Compound; Symmetry; System; Method; Remark; Result
BiInS6Sb2; Cm, monoclinic; at 2 GPa; rVV10; without LO-TO splitting; highest phonon wavenumber at q = 0 (without LO–TO splitting) 285 cm⁻¹
ClF4NO; I4cm, tetragonal; at 4.5 GPa; r2SCAN+D3(BJ)-ATM; -; V/N 12.2 Å3/atom
AgBa2Cd3; R-3m, rhombohedral; on the lattice of Ba2Mg3Ag; rev-vdW-DF2; -; electronic density of states near the Fermi level (within about 0.2 eV) 0.884 states/eV per atom
GeRu3Si2Ti3; P-62m, hexagonal; -; DFT (r2SCAN); -; ΔEf -0.79 eV/atom
K5Li3O4; P-43m, cubic; -; hybrid DFT (HSE06); -; "mass density 2.170 g/cc; nearest-neighbor distance averaged over all atoms 2.564 Å; lattice parameter a 5.986 Å; mean bond length at the Li site for 4-fold coordination 2.564 Å; mean bond length at the K site for 4-fold coordination 2.610 Å"
h-Al2Ti; -; -1% biaxial strain in the (100) plane; PBEsol+DMFT; -; "largest lasting magnetic moment of any d shell in the paramagnetic regime 0.135 Bohr magnetons; highest instantaneous on-site magnetic moment of the d electrons 1.650 Bohr magnetons; m*/m_band 1.156"
GaInLi2S3Se; P1, triclinic; -; DFT (r2SCAN); -; "ε∞ (isotropic average) 4.792; zero-frequency electronic refractive index (directional average) 2.189"
As4Ga2SnZn; I-42m, tetragonal; -; PET-OMat-S (machine-learned potential); -; "shear modulus (VRH average) 31.46 GPa; VRH-averaged elastic modulus E 79.26 GPa; C11 82.28 GPa; C12 41.75 GPa; C13 40.40 GPa; C33 84.65 GPa"
AsIn2P; P3m1, trigonal; on the lattice of In2PSb; DFT (PBEsol); -; minimum optical phonon frequency ω_min at the Γ point (imaginary modes negative) 39.80 cm⁻¹
Cl5FPb2; I4mm, tetragonal; -; vdW-DF3-opt2; -; electron band mass 0.39 m_0
Cd2BiSbO6; R-3; -; HSE06+BSE; -; n at 589 nm including e–h interaction 2.488
NbOs3; Pm-3m; -; DFT (r2SCAN); -; "mass density 18.49 g/cc; nearest-neighbor distance averaged over all atoms 2.762 Å; lattice parameter a 3.906 Å; average of the 12 shortest interatomic distances from the Os site 2.762 Å"